First-principles data

Compound, Space group, Case, Method, Remark, Result
tetragonal polymorph of HfO2 (P42/nmc) with 3.12% of its cation sites taken by Ba and 3.12% by Mo, -, "unstressed, disorder represented by a single Hf30BaMoO64 quasirandom cell", DFT-LDA, the same calculation in r2SCAN+rVV10 missed its lab check, relative energy (polar Pca2_1 phase = 0) 35.3 meV per formula unit
reaction of GeF3-NHGe(OH)3 (a model cluster for the oxidized germanium nitride surface) with H2O2 in water that breaks the Ge–N bond without O–O cleavage, -, "3 additional explicit waters, etchant concentration 1 mol/L, associative mechanism, alternative to the lowest-energy path located", ωB97M-V/SMD//B3LYP-D4, "this method missed its lab check; rough, as a constrained structure stands in for a saddle", Gibbs free energy barrier at 25 °C (largest rise from the reactants or any preceding minimum) 52.9 kJ mol⁻¹
α-cristobalite SiO2(101) with 4.9 single silanols per nm², -, "C atom (in a molecule with no bond to the surface; bonded to H and 2 C; one of 5 alike) of intact adsorbed benzaldehyde, coverage 0.61 per nm²", HSE06 ΔSCF on r2SCAN+rVV10 geometries, not checked against measurements, "core-level C 1s binding-energy shift (relative to C bonded to H and 2 C in gaseous benzaldehyde, a mean over 5 such atoms) -0.16 eV"
α-quartz GeO2, #152, "complex formed by hafnium incorporated on the germanium sublattice and aluminum incorporated on the germanium sublattice, charge 0, spin 1/2, about C1 symmetry, nucleus: Ge with 4 O at 1.73 to 1.75 Å, 3.62 Å from the atom with the most spin", DD-PBE0 on HSE06 geometries, "HSE06, which gave the structure, may spread the hole too far", integrated spin magnetization in the atom's Voronoi volume -0.002 electrons